Calculated properties

## elementary step cyclo[C(C(C)(CH2))CCHC(CH3)(O)CHCH]* -> cyclo[C(C(C)(CH2))CCC(CH3)(O)CHCH]* + H* on the Ru(10-11) surface
harmonic transition-state theory on rev-vdW-DF2 results
remark: this method missed its lab check on barriers
log10 of the forward rate constant in s⁻¹ (200 °C): 8.2
log10 of the forward rate constant in s⁻¹ (300 °C): 9.1
log10 of the forward rate constant in s⁻¹ (400 °C): 9.8
log10 of the backward rate constant in s⁻¹ (300 °C, per site at unit coverages): 7.0

## reaction HF* → F* + H* on Ni/Si-terminated NiSi(010) (axes b < a < c)
harmonic transition-state theory on RPBE//rev-vdW-DF2 results
remark: the saddle is mainly another motion than the bond's breaking
log10 of the forward rate constant in s⁻¹ (200 °C): 10.6
log10 of the forward rate constant in s⁻¹ (300 °C): 10.8
log10 of the forward rate constant in s⁻¹ (400 °C): 10.9
log10 of the backward rate constant in s⁻¹ (300 °C, per site at unit coverages): -2.3
log10 of the reaction probability per collision from the gas (300 °C): -3.2

## the reaction CH3C(C)CH* → CH3C(C)C* + H* on Ir(111)
harmonic transition-state theory on optB88-vdW//rev-vdW-DF2 results
remark: the same calculation in rev-vdW-DF2 missed its lab check on barriers
log10 of the forward rate constant in s⁻¹ (200 °C): 4.4
log10 of the forward rate constant in s⁻¹ (300 °C): 5.9
log10 of the forward rate constant in s⁻¹ (400 °C): 7.0
log10 of the backward rate constant in s⁻¹ (300 °C, per site at unit coverages): 8.3

## H transfer from adsorbed Hacac to the Rh(211) surface to form adsorbed acetylacetonate, Hacac: acetylacetone (enol), acac: acetylacetonate
harmonic transition-state theory on optB88-vdW//rev-vdW-DF2 results
remark: the same calculation in rev-vdW-DF2 missed its lab check on barriers
log10 of the forward rate constant in s⁻¹ (200 °C): 7.0
log10 of the forward rate constant in s⁻¹ (300 °C): 8.1
log10 of the forward rate constant in s⁻¹ (400 °C): 8.8
log10 of the backward rate constant in s⁻¹ (300 °C, per site at unit coverages): 4.1
log10 of the reaction probability per collision from the gas (300 °C): 0.0

## CCHCHCC(a) → CHCHCC(a) + C(a), RhAl(110), Al/Rh termination
harmonic transition-state theory on optB88-vdW//rev-vdW-DF2 results
remark: the same calculation in rev-vdW-DF2 missed its lab check on barriers; the barrier may be too low, as DFT didn't follow the whole path
log10 of the forward rate constant in s⁻¹ (200 °C): -8.1
log10 of the forward rate constant in s⁻¹ (300 °C): -4.3
log10 of the forward rate constant in s⁻¹ (400 °C): -1.7
log10 of the backward rate constant in s⁻¹ (300 °C, per site at unit coverages): 6.6

## the reaction NH2* → NH* + H* on Si-terminated TaSi2(10-12)
harmonic transition-state theory on r²SCAN+rVV10//rev-vdW-DF2 results
remark: the same calculation in rev-vdW-DF2 missed its lab check on barriers; the surface itself rearranges
log10 of the forward rate constant in s⁻¹ (200 °C): -0.6
log10 of the forward rate constant in s⁻¹ (300 °C): 1.8
log10 of the forward rate constant in s⁻¹ (400 °C): 3.5
log10 of the backward rate constant in s⁻¹ (300 °C, per site at unit coverages): -1.2

## *CH3O → *HCHO + *H over W(110)
harmonic transition-state theory on optB88-vdW//rev-vdW-DF2 results
remark: the same calculation in rev-vdW-DF2 missed its lab check on barriers
log10 of the forward rate constant in s⁻¹ (200 °C): 4.2
log10 of the forward rate constant in s⁻¹ (300 °C): 5.7
log10 of the forward rate constant in s⁻¹ (400 °C): 6.7
log10 of the backward rate constant in s⁻¹ (300 °C, per site at unit coverages): 2.5

## Al(N(CH3)2)3(ad) + TiF4(ad) → Al(N(CH3)2)3F(ad) + TiF3(ad) on γ-TiAl(110) (Al-terminated)
harmonic transition-state theory on optB88-vdW//rev-vdW-DF2 results
remark: the same calculation in rev-vdW-DF2 missed its lab check on barriers
log10 of the forward rate constant in s⁻¹ (200 °C, per site at unit coverages): 1.0
log10 of the forward rate constant in s⁻¹ (300 °C, per site at unit coverages): 3.2
log10 of the forward rate constant in s⁻¹ (400 °C, per site at unit coverages): 4.8
log10 of the backward rate constant in s⁻¹ (300 °C, per site at unit coverages): 9.0

## Al(CH3)2Cl2(a) → Al(CH3)Cl2(a) + CH3(a), θ-CuAl2(001), Al termination
harmonic transition-state theory on r²SCAN+rVV10//rev-vdW-DF2 results
remark: the same calculation in rev-vdW-DF2 missed its lab check on barriers
log10 of the forward rate constant in s⁻¹ (200 °C): 4.3
log10 of the forward rate constant in s⁻¹ (300 °C): 5.6
log10 of the forward rate constant in s⁻¹ (400 °C): 6.5
log10 of the backward rate constant in s⁻¹ (300 °C, per site at unit coverages): 5.2

## reaction CO* → C* + O* on Si-terminated CoSi2(111) precovered with 3.6 CO per nm², 1.12 nm² surface supercell
harmonic transition-state theory on optB88-vdW//rev-vdW-DF2 results
remark: the same calculation in rev-vdW-DF2 missed its lab check on clean surfaces' barriers
log10 of the forward rate constant in s⁻¹ (200 °C): -9.2
log10 of the forward rate constant in s⁻¹ (300 °C): -5.5
log10 of the forward rate constant in s⁻¹ (400 °C): -2.9
log10 of the backward rate constant in s⁻¹ (300 °C, per site at unit coverages): 8.6
log10 of the reaction probability per collision from the gas (300 °C, if the layer doesn't block it): -14.5

## splitting of an adsorbed C2H6 molecule into 2 CH3 adspecies on Cu(111)
harmonic transition-state theory on r²SCAN+rVV10//rev-vdW-DF2 results
remark: the same calculation in rev-vdW-DF2 missed its lab check on barriers
log10 of the forward rate constant in s⁻¹ (200 °C): -18.1
log10 of the forward rate constant in s⁻¹ (300 °C): -13.0
log10 of the forward rate constant in s⁻¹ (400 °C): -9.3
log10 of the backward rate constant in s⁻¹ (300 °C, per site at unit coverages): -5.7
log10 of the reaction probability per collision from the gas (300 °C): -24.3

## the reaction Ir(CH2CCH2)* → Ir* + CH2CCH2* on Si-terminated IrSi(011) (axes b < a < c)
harmonic transition-state theory on optB88-vdW//rev-vdW-DF2 results
remark: the same calculation in rev-vdW-DF2 missed its lab check on barriers; DFT didn't follow the whole path
log10 of the forward rate constant in s⁻¹ (200 °C): 1.3
log10 of the forward rate constant in s⁻¹ (300 °C): 3.3
log10 of the forward rate constant in s⁻¹ (400 °C): 4.7
log10 of the backward rate constant in s⁻¹ (300 °C, per site at unit coverages): 8.9

## reaction Sc(acac)* + H* → Sc* + Hacac* on Sc/Si-terminated ScSi(010) (axes c < a < b), Hacac: acetylacetone (enol), acac: acetylacetonate
harmonic transition-state theory on optB88-vdW//rev-vdW-DF2 results
remark: the same calculation in rev-vdW-DF2 missed its lab check on barriers; the program warned about an electronic state; the saddle is only one stage's, and another may be higher; DFT didn't follow the whole path
log10 of the forward rate constant in s⁻¹ (200 °C, per site at unit coverages): -23.4
log10 of the forward rate constant in s⁻¹ (300 °C, per site at unit coverages): -17.1
log10 of the forward rate constant in s⁻¹ (400 °C, per site at unit coverages): -12.6
log10 of the backward rate constant in s⁻¹ (300 °C, per site at unit coverages): 10.2

## CH3CHCH_ads → CH2CHCH_ads + H_ads on silicon-terminated tetragonal MoSi2(112)
harmonic transition-state theory on RPBE//rev-vdW-DF2 results
log10 of the forward rate constant in s⁻¹ (200 °C): 2.3
log10 of the forward rate constant in s⁻¹ (300 °C): 3.9
log10 of the forward rate constant in s⁻¹ (400 °C): 5.1
log10 of the backward rate constant in s⁻¹ (300 °C, per site at unit coverages): 5.7

## CHNH2* → NH2* + CH* on Al/Ni-terminated NiAl(110)
harmonic transition-state theory on optB88-vdW//rev-vdW-DF2 results
remark: the same calculation in rev-vdW-DF2 missed its lab check on barriers
log10 of the forward rate constant in s⁻¹ (200 °C): 4.8
log10 of the forward rate constant in s⁻¹ (300 °C): 6.4
log10 of the forward rate constant in s⁻¹ (400 °C): 7.6
log10 of the backward rate constant in s⁻¹ (300 °C, per site at unit coverages): 1.1

## scission of surface-bound CCCCC into surface-bound CCCC and a carbon adatom on the Al termination of Al3Ta(110)
harmonic transition-state theory on optB88-vdW//rev-vdW-DF2 results
remark: the same calculation in rev-vdW-DF2 missed its lab check on barriers
log10 of the forward rate constant in s⁻¹ (200 °C): -0.3
log10 of the forward rate constant in s⁻¹ (300 °C): 1.9
log10 of the forward rate constant in s⁻¹ (400 °C): 3.5
log10 of the backward rate constant in s⁻¹ (300 °C, per site at unit coverages): 8.4

## the reaction Al(Me-amd)(CH3)* → Al(CH3)* + Me-amd* on Al/Co-terminated CoAl(110), Me-amd: N,N'-dimethylacetamidinate
harmonic transition-state theory on RPBE//rev-vdW-DF2 results
log10 of the forward rate constant in s⁻¹ (200 °C): 8.1
log10 of the forward rate constant in s⁻¹ (300 °C): 8.7
log10 of the forward rate constant in s⁻¹ (400 °C): 9.1
log10 of the backward rate constant in s⁻¹ (300 °C, per site at unit coverages): 6.8

## bond scission of adsorbed CHNH2 that gives NH2* and CH* on the Al-terminated (110) surface of Al3Ti
harmonic transition-state theory on r²SCAN+rVV10//rev-vdW-DF2 results
remark: the same calculation in rev-vdW-DF2 missed its lab check on barriers
log10 of the forward rate constant in s⁻¹ (200 °C): 7.8
log10 of the forward rate constant in s⁻¹ (300 °C): 8.8
log10 of the forward rate constant in s⁻¹ (400 °C): 9.6
log10 of the backward rate constant in s⁻¹ (300 °C, per site at unit coverages): -3.8

## *BCl3 → *BCl2 + *Cl over Ni(111)
harmonic transition-state theory on r²SCAN+rVV10//rev-vdW-DF2 results
remark: the same calculation in rev-vdW-DF2 missed its lab check on barriers
log10 of the forward rate constant in s⁻¹ (200 °C): 12.1
log10 of the forward rate constant in s⁻¹ (300 °C): 12.2
log10 of the forward rate constant in s⁻¹ (400 °C): 12.3
log10 of the backward rate constant in s⁻¹ (300 °C, per site at unit coverages): 4.9
log10 of the reaction probability per collision from the gas (300 °C): 0.0

## the reaction NH2* → NH* + H* on Si-terminated PtSi(011) (axes b < a < c)
harmonic transition-state theory on RPBE//rev-vdW-DF2 results
log10 of the forward rate constant in s⁻¹ (200 °C): -6.5
log10 of the forward rate constant in s⁻¹ (300 °C): -3.2
log10 of the forward rate constant in s⁻¹ (400 °C): -0.8

## the reaction AlH2(Cp)* → AlH2* + (Cp)* on Al-terminated RuAl(100)
harmonic transition-state theory on RPBE//rev-vdW-DF2 results
log10 of the forward rate constant in s⁻¹ (200 °C): 5.0
log10 of the forward rate constant in s⁻¹ (300 °C): 6.4
log10 of the forward rate constant in s⁻¹ (400 °C): 7.3
log10 of the backward rate constant in s⁻¹ (300 °C, per site at unit coverages): 6.6
log10 of the reaction probability per collision from the gas (300 °C): 0.0

## CH2N(CH)CHC_ad → CH2N(C)CHC_ad + H_ad on δ-Ni2Si (100) (Ni-terminated, axes b < a < c)
harmonic transition-state theory on optB88-vdW//rev-vdW-DF2 results
remark: the same calculation in rev-vdW-DF2 missed its lab check on barriers
log10 of the forward rate constant in s⁻¹ (200 °C): 5.8
log10 of the forward rate constant in s⁻¹ (300 °C): 7.1
log10 of the forward rate constant in s⁻¹ (400 °C): 8.0
log10 of the backward rate constant in s⁻¹ (300 °C, per site at unit coverages): 10.3

## SiClI2_ads → SiI2_ads + Cl_ads on silicon-terminated tetragonal WSi2(112)
harmonic transition-state theory on rev-vdW-DF2 results
remark: this method missed its lab check on barriers; no saddle was found on the path
log10 of the forward rate constant in s⁻¹ (200 °C): 11.4
log10 of the forward rate constant in s⁻¹ (300 °C): 11.8
log10 of the forward rate constant in s⁻¹ (400 °C): 12.1

## reaction MoO2(acac)2* → MoO2(acac)* + acac* on Mo(111), acac: acetylacetonate
harmonic transition-state theory on RPBE//rev-vdW-DF2 results
remark: no saddle, as the path falls straight to the products
log10 of the forward rate constant in s⁻¹ (200 °C): 11.9
log10 of the forward rate constant in s⁻¹ (300 °C): 12.0
log10 of the forward rate constant in s⁻¹ (400 °C): 12.2
log10 of the backward rate constant in s⁻¹ (300 °C, per site at unit coverages): 2.9
log10 of the reaction probability per collision from the gas (300 °C): 0.0